Calculated properties

[r²SCAN] hydrogen interstitial (H_i) in a-In-W-Zn-O with In:W:Zn = 3:1:2, net charge -1, hydroxide with Zn–O = 2.01 Å, In–O = 2.26 Å, W–O = 2.37 Å, shortest noncovalent H···O distance 2.37 Å (remark: a learned potential made the glass; this method's wavenumbers just missed their lab check): harmonic O–H stretch wavenumber = 3674 cm-1, d(O–H) = 0.968 angstrom, net atomic charge of H from Bader analysis = 0.56 e
[r²SCAN] hydrogen interstitial (H_i) in a-In-Ga-Zn-O with In:Ga:Zn = 5:1:6, +1 charge state, OH with O bonded to In×3 (2.23/2.30/2.48 Å), d(H···O) = 2.02 Å to the next O (remark: a learned potential made the glass; this method's wavenumbers just missed their lab check): harmonic O–H stretch wavenumber = 3585 cm-1, d(O–H) = 0.974 angstrom, net atomic charge of H from Bader analysis = 0.58 e